{"compound": "potassium dimolybdate", "space_group": "P-1, triclinic", "method": "r²SCAN with independent particles and HSE06's gap, where absorption reaches 1 per μm", "photon energy at α = 1 × 10⁴ cm⁻¹ [eV]": 4.88}
{"compound": "AlLiGe2As4", "space_group": "I-4, tetragonal", "method": "r²SCAN+rVV10 with independent particles and HSE06's gap, where absorption reaches 1 per μm", "remark": "by direct transitions alone, 0.25 eV above the indirect gap", "photon energy at α = 1 × 10⁴ cm⁻¹ [eV]": 1.57}
{"compound": "B3AsSe3S3", "space_group": "Pa-3, cubic", "system": "gap: HSE06, wavelength: 589, thickness: 500", "method": "r²SCAN with independent particles and HSE06's gap, where absorption reaches 1 per μm", "photon energy at α = 1 × 10⁴ cm⁻¹ [eV]": 3.42}
{"compound": "Ag3Rb3As2", "space_group": "R-3m, rhombohedral", "method": "r²SCAN+rVV10 with independent particles and r²SCAN+rVV10's gap, where absorption reaches 1 per μm", "photon energy at α = 1 × 10⁴ cm⁻¹ [eV]": 1.56}
{"compound": "PaLiF6", "space_group": "Fm-3m, cubic", "system": "gap: own, wavelength: 589, thickness: 500", "method": "r²SCAN with independent particles and r²SCAN's gap, where absorption reaches 1 per μm", "remark": "by direct transitions alone, 0.59 eV above the indirect gap", "photon energy at α = 1 × 10⁴ cm⁻¹ [eV]": 5.53}
{"compound": "SrSbSe2F", "space_group": "P21/c", "method": "r²SCAN+rVV10 with independent particles and HSE06's gap, where absorption reaches 1 per μm", "photon energy at α = 1 × 10⁴ cm⁻¹ [eV]": 1.28}
{"compound": "Na2CsAs", "space_group": "Fm-3m, cubic", "method": "an independent-particle absorption spectrum (r²SCAN, shifted to HSE06's gap)", "photon energy at α = 1 × 10⁴ cm⁻¹ [eV]": 1.26, "high-frequency dielectric constant ε_∞ in the independent-particle approximation": 7.59, "spread in the absorption edge across light polarizations [eV]": 0.00, "computed optical absorption edge minus bandgap [eV]": 0.05}
{"compound": "BeNa2Cs2P2", "space_group": "R-3m, rhombohedral", "system": "gap: HSE06, wavelength: 589, thickness: 500", "method": "r²SCAN with independent particles and HSE06's gap, where absorption reaches 1 per μm", "photon energy at α = 1 × 10⁴ cm⁻¹ [eV]": 2.16}
{"compound": "antifluorite rubidium telluride", "space_group": "Fm-3m, cubic", "method": "r²SCAN with independent particles and HSE06's gap, where absorption reaches 1 per μm", "remark": "by direct transitions alone, 0.20 eV above the indirect gap", "photon energy at α = 1 × 10⁴ cm⁻¹ [eV]": 2.86}
{"compound": "NiRb2Cl6", "space_group": "Fm-3m, cubic", "method": "r²SCAN+rVV10 with independent particles and r²SCAN+rVV10's gap, where absorption reaches 1 per μm", "remark": "by direct transitions alone, 0.65 eV above the indirect gap", "photon energy at α = 1 × 10⁴ cm⁻¹ [eV]": 1.34}
{"compound": "PtSi3P2", "space_group": "P1", "method": "r²SCAN+rVV10 with independent particles and HSE06's gap, where absorption reaches 1 per μm", "remark": "by direct transitions alone, 0.76 eV above the indirect gap", "photon energy at α = 1 × 10⁴ cm⁻¹ [eV]": 1.78}
{"compound": "Ge2Cl3F", "space_group": "Cm", "method": "r²SCAN+rVV10 with independent particles and HSE06's gap, where absorption reaches 1 per μm", "remark": "by direct transitions alone, 0.23 eV above the indirect gap", "photon energy at α = 1 × 10⁴ cm⁻¹ [eV]": 2.30}
{"compound": "Ag3Cs2I7", "space_group": "Pm, monoclinic", "method": "r²SCAN+rVV10 with independent particles and HSE06's gap, where absorption reaches 1 per μm", "remark": "0.30 eV above the gap", "photon energy at α = 1 × 10⁴ cm⁻¹ [eV]": 1.75}
{"compound": "Ta2SnO6", "space_group": "C2/c, monoclinic", "method": "r²SCAN+rVV10 with independent particles and HSE06's gap, where absorption reaches 1 per μm", "remark": "by direct transitions alone, 0.11 eV above the indirect gap", "photon energy at α = 1 × 10⁴ cm⁻¹ [eV]": 3.13}
{"compound": "Cs3P11", "space_group": "R32", "method": "r²SCAN with independent particles and HSE06's gap, where absorption reaches 1 per μm", "remark": "by direct transitions alone, 0.03 eV above the indirect gap", "photon energy at α = 1 × 10⁴ cm⁻¹ [eV]": 2.67}
{"compound": "Cs4ZrTe3Se", "space_group": "R3c", "method": "r²SCAN+rVV10 with independent particles and HSE06's gap, where absorption reaches 1 per μm", "photon energy at α = 1 × 10⁴ cm⁻¹ [eV]": 3.20}
{"compound": "SnAsBr", "space_group": "P3m1, trigonal", "method": "r²SCAN+rVV10 with independent particles and r²SCAN+rVV10's gap, where absorption reaches 1 per μm", "photon energy at α = 1 × 10⁴ cm⁻¹ [eV]": 1.53}
{"compound": "Ta2Sn2O7", "space_group": "I4_1md, tetragonal", "method": "r²SCAN with independent particles and HSE06's gap, where absorption reaches 1 per μm", "remark": "by direct transitions alone, 0.16 eV above the indirect gap", "photon energy at α = 1 × 10⁴ cm⁻¹ [eV]": 2.74}
{"compound": "Hg6PF9Te4", "space_group": "P1, triclinic", "method": "r²SCAN with independent particles and HSE06's gap, where absorption reaches 1 per μm", "remark": "0.54 eV above the gap", "photon energy at α = 1 × 10⁴ cm⁻¹ [eV]": 3.92}
{"compound": "Ag3SCl", "space_group": "R3, rhombohedral", "method": "r²SCAN+rVV10 with independent particles and r²SCAN+rVV10's gap, where absorption reaches 1 per μm", "remark": "by direct transitions alone, 0.24 eV above the indirect gap", "photon energy at α = 1 × 10⁴ cm⁻¹ [eV]": 1.25}
{"compound": "ZrOS", "space_group": "P213", "method": "r²SCAN with independent particles and HSE06's gap, where absorption reaches 1 per μm", "remark": "by direct transitions alone, 0.70 eV above the indirect gap", "photon energy at α = 1 × 10⁴ cm⁻¹ [eV]": 4.24}
{"compound": "delafossite AgInO2", "space_group": "R-3m", "method": "r²SCAN+rVV10 with independent particles and HSE06's gap, where absorption reaches 1 per μm", "remark": "by direct transitions alone, 1.94 eV above the indirect gap", "photon energy at α = 1 × 10⁴ cm⁻¹ [eV]": 3.59}
{"compound": "tin(II) bromide", "space_group": "Pnma, orthorhombic", "method": "an independent-particle absorption spectrum (r²SCAN, shifted to HSE06's gap)", "photon energy at α = 1 × 10⁴ cm⁻¹ [eV]": 3.14, "high-frequency dielectric constant ε_∞ in the independent-particle approximation": 5.86, "Abbe number (ν_d)": 10.5, "computed optical absorption edge minus bandgap [eV]": 0.03}
{"compound": "SbS2", "space_group": "C2/m", "system": "gap: HSE06, wavelength: 589, thickness: 500", "method": "r²SCAN+rVV10 with independent particles and HSE06's gap, where absorption reaches 1 per μm", "remark": "by direct transitions alone, 0.68 eV above the indirect gap", "photon energy at α = 1 × 10⁴ cm⁻¹ [eV]": 2.47}
{"compound": "SrH3F5", "space_group": "P1, triclinic", "system": "gap: G0W0, wavelength: 150, thickness: 500", "method": "r²SCAN with independent particles and G0W0's gap, where absorption reaches 1 per μm", "photon energy at α = 1 × 10⁴ cm⁻¹ [eV]": 12.63}
{"compound": "Zr3Al4Zn3N10", "space_group": "R3m, rhombohedral", "system": "gap: HSE06, wavelength: 589, thickness: 500", "method": "r²SCAN with independent particles and HSE06's gap, where absorption reaches 1 per μm", "remark": "by direct transitions alone, 1.08 eV above the indirect gap", "photon energy at α = 1 × 10⁴ cm⁻¹ [eV]": 3.46}
{"compound": "Ba4N2IBr", "space_group": "R-3m, rhombohedral", "method": "r²SCAN+rVV10 with independent particles and HSE06's gap, where absorption reaches 1 per μm", "remark": "0.52 eV above the gap", "photon energy at α = 1 × 10⁴ cm⁻¹ [eV]": 2.44}
{"compound": "Mg5TaO3N3", "space_group": "Cm", "system": "gap: HSE06, wavelength: 1550, thickness: 500", "method": "r²SCAN+rVV10 with independent particles and HSE06's gap, where absorption reaches 1 per μm", "remark": "by direct transitions alone, 0.08 eV above the indirect gap", "photon energy at α = 1 × 10⁴ cm⁻¹ [eV]": 2.22}
{"compound": "CdBaOTe", "space_group": "Cmc2_1, orthorhombic", "system": "gap: own, wavelength: 589, thickness: 500", "method": "r²SCAN with independent particles and r²SCAN's gap, where absorption reaches 1 per μm", "photon energy at α = 1 × 10⁴ cm⁻¹ [eV]": 2.15}
{"compound": "Mg2SbN3", "space_group": "C2/m", "method": "r²SCAN with independent particles and HSE06's gap, where absorption reaches 1 per μm", "remark": "by direct transitions alone, 0.21 eV above the indirect gap", "photon energy at α = 1 × 10⁴ cm⁻¹ [eV]": 3.67}
{"compound": "WLuSe2Br3", "space_group": "C2, monoclinic", "method": "r²SCAN+rVV10 with independent particles and HSE06's gap, where absorption reaches 1 per μm", "photon energy at α = 1 × 10⁴ cm⁻¹ [eV]": 1.86}
{"compound": "MgAl2GeAs4", "space_group": "I-4", "method": "r²SCAN+rVV10 with independent particles and HSE06's gap, where absorption reaches 1 per μm", "remark": "by direct transitions alone, 0.22 eV above the indirect gap", "photon energy at α = 1 × 10⁴ cm⁻¹ [eV]": 1.54}